Formula; System; Functional; Remark; ⁶⁷Zn NQCC (C_Q) [MHz]; Quadrupole asymmetry parameter η
amorphous InGaZnO4 of low density (5.53 g/cm³); "Zn atom (bonded to 4 O; 3.85 Å from the defect) at interstitial H (charge +1; as a hydroxyl; nearest metals In at 2.6 Å, Ga at 2.6 Å, In at 3.0 Å, Ga at 3.0 Å and Zn at 3.5 Å)"; r2SCAN; "such values missed their lab check; a learned potential made the glass; includes a lasting rearrangement of the glass; the sign means little, as η is near 1"; -21.1; 0.96